First-principles data

We ran r²SCAN+U on KVOF<sub>3</sub> (Pnma) and found that its mean on site force constant (K) is 40 N/m, its mean on site force constant (V) is 569 N/m, its mean on site force constant (O) is 285 N/m and its mean on site force constant (F) is 126 N/m. We ran r²SCAN on Np<sub>2</sub>Se<sub>5</sub> (P4<sub>2</sub>/nmc) and found that its mean on site force constant (Np) is 94 N/m and its mean on site force constant (Se) is 83 N/m. We ran r²SCAN on Co<sub>3</sub>Ru (P-6m2) and found that its mean on site force constant (Co) is 129 N/m and its mean on site force constant (Ru) is 235 N/m. We ran r²SCAN on K<sub>2</sub>Sb(CO<sub>3</sub>)(PO<sub>4</sub>) (P2<sub>1</sub>/m) and found that its mean on site force constant (K) is 47 N/m, its mean on site force constant (Sb) is 260 N/m, its mean on site force constant (C) is 897 N/m, its mean on site force constant (P) is 970 N/m and its mean on site force constant (O) is 346 N/m. When ReAlGe (I4mm) is calculated with r²SCAN, the mean on site force constant (Re) is 287 N/m, the mean on site force constant (Al) is 171 N/m and the mean on site force constant (Ge) is 194 N/m. We ran r²SCAN+rVV10 on GaAl<sub>2</sub>Te<sub>3</sub> (C2/m) and found that its mean on site force constant (Ga) is 125 N/m, its mean on site force constant (Al) is 133 N/m and its mean on site force constant (Te) is 107 N/m. We ran r²SCAN on LaAuSn (P6<sub>3</sub>mc) and found that its mean on site force constant (La) is 90 N/m, its mean on site force constant (Au) is 66 N/m and its mean on site force constant (Sn) is 113 N/m. When La<sub>4</sub>YN<sub>5</sub> (I4) is calculated with r²SCAN, the mean on site force constant (La) is 156 N/m, the mean on site force constant (Y) is 174 N/m and the mean on site force constant (N) is 92 N/m. When Cd<sub>3</sub>O<sub>2</sub>S (Cc) is calculated with r²SCAN, the mean on site force constant (Cd) is 124 N/m, the mean on site force constant (O) is 148 N/m and the mean on site force constant (S) is 127 N/m. We ran r²SCAN on Y<sub>2</sub>CdGe<sub>2</sub> (P4/mbm) and found that its mean on site force constant (Y) is 112 N/m, its mean on site force constant (Cd) is 53 N/m and its mean on site force constant (Ge) is 115 N/m. When β-K2SO4-type Ba<sub>2</sub>SiO<sub>4</sub> is calculated with r²SCAN, the mean on site force constant (Ba) is 102 N/m, the mean on site force constant (Si) is 730 N/m and the mean on site force constant (O) is 235 N/m. We ran r²SCAN on CuAl<sub>2</sub>Cr<sub>3</sub>Se<sub>8</sub> (R3m) and found that its mean on site force constant (Cu) is 67 N/m, its mean on site force constant (Al) is 133 N/m, its mean on site force constant (Cr) is 171 N/m and its mean on site force constant (Se) is 139 N/m. When NaLaCoWO<sub>6</sub> (P2<sub>1</sub>) is calculated with r²SCAN+U, the mean on site force constant (Na) is 37 N/m, the mean on site force constant (La) is 189 N/m, the mean on site force constant (Co) is 167 N/m, the mean on site force constant (W) is 677 N/m and the mean on site force constant (O) is 206 N/m. We ran r²SCAN on YbCu<sub>4</sub>Ag (F-43m) and found that its mean on site force constant (Yb) is 114 N/m, its mean on site force constant (Cu) is 101 N/m and its mean on site force constant (Ag) is 60 N/m. When Hf<sub>3</sub>AlN (Cmcm) is calculated with r²SCAN, the mean on site force constant (Hf) is 204 N/m, the mean on site force constant (Al) is 142 N/m and the mean on site force constant (N) is 200 N/m. When Ni<sub>2</sub>GaO<sub>2</sub>(BO<sub>3</sub>) ludwigite is calculated with r²SCAN+U, the mean on site force constant (Ni) is 219 N/m, the mean on site force constant (Ga) is 272 N/m, the mean on site force constant (B) is 609 N/m and the mean on site force constant (O) is 295 N/m.